Computed values

We ran DFT-r2SCAN on CaAg9Au17 (Imm2) and found that its calculated density is 15.13 g cm⁻³, its E_compound − E_competing phases is 44 meV per atom, its cohesive energy is 3.30 eV atom⁻¹ and its electronic DOS g(E_F) is 0.26 per eV per atom.
When enargite-type Cu3PS4 is calculated with DFT-r2SCAN, the calculated smallest direct band-gap energy E_g,dir is 1.45 eV.
When the (10-11) surface of Co3CuGa4 (R3) is calculated with DFT-r2SCAN (remark: on the CoGa side of (10−11), next to Co), the E_a(H2* dissociation, r2SCAN) is 0.15 eV, the final-state energy for H2 dissociation onto adjacent sites (r2SCAN) is -0.44 eV and the r2SCAN TS energy for H2 dissociation relative to the gas-phase molecule and clean surface is -0.40 eV.
When NaSc27Sb6N24 (P31m) is calculated with DFT-PBEsol, the average volume per atom is 13.9 Å3/atom.
We ran DFT-HSE06 on Na2Ra3HgAs2S2 (No. 164) and found that its calculated bandgap energy is 1.63 eV.
We ran DFT-r2SCAN on TiTaCo3Ga (No. 156) and found that its enthalpy of formation is -0.39 eV atom⁻¹.
When a neutral O vacancy (VO) in Ra2MgMoO6 (No. 225) (O-rich growth conditions) is calculated with DFT-r2SCAN, the ΔE_f is 4.71 eV.
When WTc2Si (No. 123) is calculated with DFT-r2SCAN, the net magnetic moment μ is 0.00 μ_B/atom.
When Ni2Al4Se (R-3m) is calculated with DFT-r2SCAN, the average volume per atom is 16.6 Å3/atom.
We ran r²SCAN+rVV10 on KCa13Sb7 (No. 129) and found that its K_0 is 34 GPa.
When Na2RuNbO6 (No. 74) is calculated with DFT-r2SCAN, the net magnetic moment μ is 0.00 μ_B/atom.
We ran DFT-r2SCAN on Rb2BaSiO4(100) (No. 198) and found that its surface energy σ is 0.57 J/m².